First-principles data

orthorhombic Nb3Ag5 (space group Cmmm, orthorhombic) / r2SCAN (remark: the magnetic order is undecided) / magnetic moment per atom 0.0 μB per atom
Mn (space group I-43m) / r2SCAN / magnetic moment per atom 0.4 μB per atom
tetragonal Cu5Si2S (space group P4_2/m, tetragonal) / r2SCAN / magnetic moment per atom 0.0 μB per atom
orthorhombic MnCoGe2 (space group Pmmm, orthorhombic) / r2SCAN (remark: the magnetic order is undecided) / magnetic moment per atom 0.4 μB per atom
monoclinic Zr2P4O11F6 (space group P2_1/m, monoclinic) / r2SCAN+rVV10 / magnetic moment per atom 0.0 μB per atom
rhombohedral As4Te4ICl3 (space group R3m, rhombohedral) / r2SCAN+rVV10 / magnetic moment per atom 0.0 μB per atom
PbGeAs2 (space group I-42d) / r2SCAN+rVV10 / magnetic moment per atom 0.0 μB per atom
cubic HgCd3Te4 (space group P-43m, cubic) / r2SCAN+rVV10 / magnetic moment per atom 0.0 μB per atom
tetragonal CuTaWO6 (space group P-42_1m, tetragonal) / r2SCANh / magnetic moment per atom 0.0 μB per atom
AgSn2Bi3 (space group P21/m) / r2SCAN+rVV10 / magnetic moment per atom 0.0 μB per atom
monoclinic Sr3Tm2Si5 (space group P2_1/m, monoclinic) / r2SCAN (remark: 4f moments left out; the magnetic order is undecided) / magnetic moment per atom 0.0 μB per atom
tetragonal MnRu2Ga2Ge (space group P4mm, tetragonal) / r2SCAN / magnetic moment per atom 0.0 μB per atom
RePdP2 (space group P21/m) / r2SCAN+rVV10 / magnetic moment per atom 0.0 μB per atom
tetragonal Nd2Pd3Sb4 (space group P4/nmm, tetragonal) / r2SCAN+rVV10 (remark: 4f moments left out) / magnetic moment per atom 0.0 μB per atom
trigonal VWSn2 (space group P-3m1, trigonal) / r2SCAN / magnetic moment per atom 0.0 μB per atom
halite (NaCl) / r2SCAN+rVV10 / magnetic moment per atom 0.0 μB per atom
cubic CsRaAs (space group F-43m, cubic) / r2SCAN / magnetic moment per atom 0.0 μB per atom
orthorhombic GeSiN2S (space group Pca2_1, orthorhombic) / r2SCAN+rVV10 / magnetic moment per atom 0.0 μB per atom
Sc3Pt2In3 (space group P-62m) / r2SCAN / magnetic moment per atom 0.0 μB per atom
tetragonal BaSO4 (space group P4_2/mcm, tetragonal) / r2SCAN / magnetic moment per atom 0.0 μB per atom
orthorhombic V2C (space group Pbcn, orthorhombic) / r2SCAN / magnetic moment per atom 0.0 μB per atom
MgNi3Fe5Cr3O16 (space group R3m) / r2SCAN / magnetic moment per atom 0.0 μB per atom
Bi2Sn3Te6 (space group R-3m) / r2SCAN+rVV10 / magnetic moment per atom 0.0 μB per atom
tetragonal PtRuO4 (space group I4_1md, tetragonal) / LAK / magnetic moment per atom 0.0 μB per atom